Computed values

According to rev-vdW-DF2//r2SCAN+rVV10, the reaction Si-O-H* + GaMe3 → Si-O-GaMe2* + CH4 (next cycle's ligand exchange; following O-H* + SiCl4 → O-SiCl3* + HCl and then O-SiCl3* + H2O → O-SiCl2(OH)* + HCl and then O-SiCl2(OH)* + H2O → O-SiCl(OH)2* + HCl and then O-SiCl(OH)2* + H2O → O-Si(OH)3* + HCl; the grafted Si is bonded to one O of the surface) on α-cristobalite SiO2(101) with 4.9 single silanols per nm² (1.63 nm² cell) (remark: r2SCAN+rVV10 missed its lab check on barriers) has an activation energy from the adsorbed state of 0.70 eV, an E(TS) − E(separated reactants) of 0.00 eV, an Ea,rev (from adsorbed products) of 1.49 eV and an effective activation barrier E_eff (maximum height of any state above any preceding state, desorption included) of 0.70 eV.